The band of the bend of OH bonded to Hf and Si (mixed with the Si-O stretch of O bonded to Hf and Si; 2 modes per cell) at the reacting site after the step O-HfCl3* + NH3 → O-HfCl2(NH2)* + HCl (earlier: HfCl4 binds at O-H and loses Cl as HCl) on α-cristobalite SiO2(101) with 4.9 single silanols per nm² (1.6 nm² cell) was studied in r²SCAN+rVV10 (remark: such values missed their lab check in r2SCAN+rVV10; the product may have lower forms), where its intensity-weighted mean harmonic frequency equals 1044 cm-1 and its ν̃_harm with H replaced by ²H equals 961 cm-1.

An O atom (of a hydroxyl; neighbours Zn at 2.02 Å (which has 5 O), Zn at 2.08 Å (4 O), In at 2.39 Å (6 O); H at 0.979 Å; 0.98 Å from the defect) at interstitial H (charge +1; as a hydroxyl; nearest metals Zn at 2.4 Å, Zn at 2.5 Å, Zn at 2.5 Å, In at 2.7 Å and Ga at 2.9 Å) in glassy InGaZnO4 (broadening = 1 eV, energy calibrated to expt. ZnO peak) was studied in r²SCAN with a full core hole (remark: such values missed their lab check; a learned potential made the glass), where its O K-edge XANES onset energy at σ = 0.25 Mb equals 533.54 eV, its E_centroid (O K-edge XAS, 528–548 eV) equals 539.30 eV, its location of the 1st of 2 maxima in the O K-edge absorption cross-section equals 535.4 eV and its energy position of oxygen K-edge XANES peak 2 of 2 equals 537.4 eV.